Calculated properties

Within r²SCAN on HSE06 geometries, a B-on-N antisite defect complexed with a N-on-B antisite defect (B_N–N_B) in hexagonal boron nitride (at the measured lattice, charge +1, spin 1/2, about Cs symmetry, nucleus: B with 3 N at 1.44 to 1.54 Å, 1.54 Å from the atom with the most spin) (remark: in a test radical the isotropic part was over 25% off the all-electron value) is found to have an a_iso(¹¹B) of -13.4 MHz and an A_dip(¹¹B) (A∥ = A_iso + 2A_dip) of 1.54 MHz.